DFT results

| compound | space group | method | remark | magnetic moment [μB/atom] |
|---|---|---|---|---|
| Ge4S5 | #164 | r2SCAN+rVV10 | - | 0.00 |
| MoNW | #113 | PBEsol | - | 0.00 |
| I2Li | #8 | r2SCAN+D4 | - | 0.00 |
| B5BeTi3 | #38 | r2SCAN | - | 0.00 |
| CoMn3 | #71 | r2SCAN | the magnetic order is undecided | 0.00 |
| N7Sc8 | #164 | r2SCAN | the magnetic order is undecided | 0.04 |
| AlGeLi | #129 | r2SCAN | - | 0.00 |
| CsInTe2 | #119 | r2SCAN | - | 0.00 |
| AgCuGeHgSe4 | #82 | r2SCAN+rVV10 | - | 0.00 |
| Be3TeSe2 | P31 | r2SCAN+rVV10 | - | 0.00 |
| Li2Ni6IrH9 | P-31m | r2SCAN | - | 0.00 |
| cubic BaO3Sn | - | HSE06 | - | 0.00 |
| PbSbS2F | C2/m | HSE06+D3 | - | 0.00 |
| CaCo2RuSb4TaTiV | #160 | r2SCAN | - | 0.00 |
| BN | R-3m | rev-vdW-DF2 | - | 0.00 |
| La6Al14Sn18Ge2Sb19 | P-3m1 | r2SCAN | - | 0.00 |